Calculated properties

With r2SCAN+U, we obtain for monoclinic GaVO$_3$ (P2$_1$/m, No. 11) a maximum spin moment within an atomic sphere of 1.55 μB.
Calculations on monoclinic ordered Zr$_{0.5}$Ti$_{0.5}$Pd (P2$_1$/m, No. 11) with r²SCAN yield a maximum ρλ over the transport axes of 22.0 ×10⁻¹⁶ Ω m².
With r2SCAN+rVV10, we obtain for monoclinic Rb$_2$Sc$_2$PaTe$_6$ (C2/m, No. 12) a Sc–Te nearest-neighbor distance of 2.95 angstrom, a Pa–Te nearest-neighbor distance of 3.07 angstrom and a Rb–Te nearest-neighbor distance of 3.60 angstrom.
Calculations on tetragonal Sr$_2$MnPt$_4$Ge$_3$ (P$\bar{4}$m2, No. 115) with r²SCAN yield a Pt–Ge nearest-neighbor distance of 2.50 angstrom, a Mn–Pt nearest-neighbor distance of 2.57 angstrom and a Sr–Pt nearest-neighbor distance of 3.34 angstrom.
With r²SCAN, we obtain for hexagonal LaY$_2$Cu$_6$ (P6/mmm, No. 191) a N(E$_F$) of 0.68 per eV per atom.
With r²SCAN, we obtain for orthorhombic PdAuAl (Cmcm, No. 63) an average volume per atom of 15 Å^3/atom.
Calculations on NaCuZn2Cl6 (C2/c) with r2SCAN+rVV10 yield a mean Bader charge on sodium atoms of 0.88 e, a mean Bader charge on copper atoms of 0.66 e, a mean Bader charge on zinc atoms of 1.18 e and a mean Bader charge on chlorine atoms of -0.65 e.
With r2SCAN+rVV10 shifted to the HSE06 gap, we obtain for C17H14ClFN2O (P-1) a refractive index at 589 nm for light polarized at 42° to b of 1.73, a refractive index at 589 nm for light polarized at 49° to b of 1.77 and a refractive index n for 589 nm light polarised at 43° to the c axis of 2.14.